a-Al₂O₃ slab with 7.2 surface OH per nm², (tert-butyl)(dimethylamino)dimethylsilane adsorbed, 1.11 nm² surface unit cell, gas-phase pressure of 10 Pa by transition-state theory on r²SCAN+rVV10 (remark: not checked against measurements; one patch of a glass that a learned potential made; the slab has a lower form) → log10 of the equilibrium site occupancy (fraction of sites) by the intact molecule at 250 °C, neglecting reactions -5.3
a-Si₃N₄ with 4.3 NH₂/nm² and 4.3 NH/nm², bis(2,4-dimethylpentadienyl)ruthenium adsorbed on a full inhibitor layer of acetic acid (bound by AcOH + NH2* → C2H3O2* + NH3; 4.3 per nm²), less one molecule per cell,, 1.16 nm² surface unit cell, gas-phase pressure of 10 Pa by transition-state theory on optB88-vdW//r²SCAN+rVV10 (remark: not checked against measurements; one patch of a glass that a learned potential made; the slab has a lower form; with estimated vibrations) → log10 of the equilibrium site occupancy (fraction of sites) by the intact molecule at 250 °C, neglecting reactions -5.5
bare Ru(0001), (cyclopentadienyl)tris(dimethylamido)hafnium adsorbed on a full inhibitor layer of pivalic acid (bound by tBuCOOH → C5H9O2* + ½ H2; 3.8 per nm²), less one molecule per cell,, 1.57 nm² cell, gas at 10 Pa by transition-state theory on optB88-vdW//r²SCAN+rVV10 (remark: not checked against measurements; with estimated vibrations) → log10 of the equilibrium site occupancy (fraction of sites) by the intact molecule at 250 °C, neglecting reactions -6.9
hydroxylated monoclinic ZrO2(-111), with 4.5 bridging OH per nm², tetrakis(dimethylamido)zirconium adsorbed on a full inhibitor layer of bis(dimethylamino)dimethylsilane (bound by SiMe2(NMe2)2 + H* → SiC4H12N* + C2H7N; 2.3 per nm²), less one molecule per cell,, 1.33 nm² cell, gas at 10 Pa by transition-state theory on ωB97M-V//r²SCAN+rVV10 (remark: not checked against measurements; with estimated vibrations) → log10 of the equilibrium site occupancy (fraction of sites) by the intact molecule at 250 °C, neglecting reactions -0.1
amorphous SiO2 with 4.1 OH per nm², trichloro(propyl)silane adsorbed, 1.45 nm² cell, gas at 10 Pa by transition-state theory on HSE06-D3(BJ)//r²SCAN+rVV10 (remark: not checked against measurements; one patch of a glass that a learned potential made; the slab has a lower form) → log10 of the equilibrium site occupancy (fraction of sites) by the intact molecule at 250 °C, neglecting reactions -5.0
TiN(111), with a full layer of F in the places of the next N, aniline adsorbed, 0.93 nm² cell, gas at 10 Pa by transition-state theory on optB88-vdW//r²SCAN+rVV10 (remark: not checked against measurements) → log10 of the equilibrium site occupancy (fraction of sites) by the intact molecule at 250 °C, neglecting reactions -7.0
clean Cu(111), bis(ethylcyclopentadienyl)ruthenium adsorbed on a full inhibitor layer of 1-octanethiol (bound by OctSH → C8H17S* + ½ H2; 6.1 per nm²), 1.48 nm² surface unit cell, gas-phase pressure of 10 Pa by transition-state theory on r²SCAN+rVV10 (remark: not checked against measurements; with estimated vibrations) → log10 of the equilibrium site occupancy (fraction of sites) by the intact molecule at 250 °C, neglecting reactions -10.9
bare Mo(110), Mo(CO)6 adsorbed on a full inhibitor layer of 1,3-dimethylimidazol-2-ylidene (bound by IMe → C5H7N2* + ½ H2; 2.6 per nm²), 1.54 nm² cell, gas at 10 Pa by transition-state theory on optB88-vdW//r²SCAN+rVV10 (remark: not checked against measurements; the adsorbed precursor has a lower state, perhaps behind a barrier; with estimated vibrations) → log10 of the equilibrium site occupancy (fraction of sites) by the intact molecule at 250 °C, neglecting reactions -6.8
clean W(110), (cyclopentadienyl)tris(dimethylamido)hafnium adsorbed on a full inhibitor layer of diethyl sulfide (bound by Et2S → C2H5S* + C2H5*; 2.7 per nm²), less one molecule per cell,, 1.48 nm² surface unit cell, gas-phase pressure of 10 Pa by transition-state theory on rev-vdW-DF2//r²SCAN+rVV10 (remark: not checked against measurements; the inhibitors move aside, over an unknown barrier; with estimated vibrations) → log10 of the equilibrium site occupancy (fraction of sites) by the intact molecule at 250 °C, neglecting reactions -10.2
clean Co(0001), tricarbonyl(trimethylenemethane)ruthenium adsorbed on a full inhibitor layer of acetylacetone (enol) (bound by Hacac → C5H7O2* + ½ H2; 2.7 per nm²), 1.47 nm² surface unit cell, gas-phase pressure of 10 Pa by transition-state theory on rev-vdW-DF2//r²SCAN+rVV10 (remark: not checked against measurements; with estimated vibrations) → log10 of the equilibrium site occupancy (fraction of sites) by the intact molecule at 250 °C, neglecting reactions -10.2
Si(100)-(2×1) with two Cl per dimer, one on each dimer atom, PH3 adsorbed, 1.18 nm² surface unit cell, gas-phase pressure of 10 Pa by transition-state theory on rev-vdW-DF2//r²SCAN+rVV10 (remark: not checked against measurements) → log10 of the equilibrium site occupancy (fraction of sites) by the intact molecule at 250 °C, neglecting reactions -8.5
amorphous MoO₃ surface bearing 4.1 OH groups per square nanometer, a model of the native oxide on Mo metal, HfCl4 adsorbed on a full inhibitor layer of acetic acid (bound by AcOH + OH* → C2H3O2* + H2O; 4.1 per nm²), 1.46 nm² surface unit cell, gas-phase pressure of 10 Pa by transition-state theory on r²SCAN+rVV10 (remark: not checked against measurements; a structure isn't fully relaxed; one patch of a glass that a learned potential made; the reference layer relaxed to a lower form; with estimated vibrations) → log10 of the equilibrium site occupancy (fraction of sites) by the intact molecule at 250 °C, neglecting reactions -0.4
disordered RuO₂ on Ru(0001) with an OH density of 3.8 nm⁻² (ruthenium native-oxide model), HfCl4 adsorbed on a full inhibitor layer of acetic acid (bound by AcOH + OH* → C2H3O2* + H2O; 3.8 per nm²), less one molecule per cell,, 1.57 nm² surface unit cell, gas-phase pressure of 10 Pa by transition-state theory on r²SCAN+rVV10 (remark: not checked against measurements; a better pose may have been missed; one patch of a glass that a learned potential made; the reference layer relaxed to a lower form; with estimated vibrations) → log10 of the equilibrium site occupancy (fraction of sites) by the intact molecule at 250 °C, neglecting reactions 0.0
Cu₂O(100) slab with 5.6 bridge-bonded OH per nm² (native Cu oxide model), bis(cyclopentadienyl)ruthenium adsorbed, 1.43 nm² surface unit cell, gas-phase pressure of 10 Pa by transition-state theory on optB88-vdW//r²SCAN+rVV10 (remark: not checked against measurements) → log10 of the equilibrium site occupancy (fraction of sites) by the intact molecule at 250 °C, neglecting reactions -4.9
amorphous HfO2 with 6.7 OH per nm², tetrakis(dimethylamido)hafnium adsorbed on a full inhibitor layer of (dimethylamino)trimethylsilane (bound by SiMe3(NMe2) + H* → SiC3H9* + C2H7N; 2.5 per nm²), less one molecule per cell,, 1.19 nm² cell, gas at 10 Pa by transition-state theory on optB88-vdW//r²SCAN+rVV10 (remark: not checked against measurements; one patch of a glass that a learned potential made; with estimated vibrations) → log10 of the equilibrium site occupancy (fraction of sites) by the intact molecule at 250 °C, neglecting reactions -3.3
AlN(0001) with 3/4 ML NH₂ and 1/4 ML NH₃ on the top-layer Al atoms, trichloro(cyclopentadienyl)hafnium adsorbed, 1.00 nm² surface unit cell, gas-phase pressure of 10 Pa by transition-state theory on ωB97M-V//r²SCAN+rVV10 (remark: not checked against measurements; the polar slab has an unscreened field) → log10 of the equilibrium site occupancy (fraction of sites) by the intact molecule at 250 °C, neglecting reactions -7.2
a-TiO₂ slab with 4.1 surface OH per nm², HfCl4 adsorbed on a full inhibitor layer of (dimethylamino)trimethylsilane (bound by SiMe3(NMe2) + H* → SiC3H9* + C2H7N; 3.4 per nm²), less one molecule per cell,, 1.46 nm² surface unit cell, gas-phase pressure of 10 Pa by transition-state theory on optB88-vdW//r²SCAN+rVV10 (remark: not checked against measurements; one patch of a glass that a learned potential made; with estimated vibrations) → log10 of the equilibrium site occupancy (fraction of sites) by the intact molecule at 250 °C, neglecting reactions 0.0
bare Ge(100), with buckled dimers (p(2×2)), GeH4 adsorbed, 1.28 nm² cell, gas at 10 Pa by transition-state theory on r²SCAN+rVV10 → log10 of the equilibrium site occupancy (fraction of sites) by the intact molecule at 250 °C, neglecting reactions -7.1
model native oxide of W: a-WO₃, 4.1 OH nm⁻², HfI4 adsorbed, 1.46 nm² surface unit cell, gas-phase pressure of 10 Pa by transition-state theory on optB88-vdW//r²SCAN+rVV10 (remark: not checked against measurements; one patch of a glass that a learned potential made) → log10 of the equilibrium site occupancy (fraction of sites) by the intact molecule at 250 °C, neglecting reactions -1.9
hydrogen-passivated Si₀.₅Ge₀.₅(100)-(2×1) surface with a single H on every dimer atom, BCl3 adsorbed, 1.22 nm² surface unit cell, gas-phase pressure of 10 Pa by transition-state theory on rev-vdW-DF2//r²SCAN+rVV10 (remark: not checked against measurements; one random arrangement of the alloy) → log10 of the equilibrium site occupancy (fraction of sites) by the intact molecule at 250 °C, neglecting reactions -9.4